Simulation summary

Calculations on Mo at the Σ11 (113)[1-10] STGB of Ir (fcc) (solute coverage 1.17 atoms/nm²) with RPBE (remark: the same calculation in r2SCAN missed its lab check; the solute's site lies off the boundary plane) yield a segregation energy from its most stable site in bulk Ir (negative if bound) (most stable site) of -0.04 eV.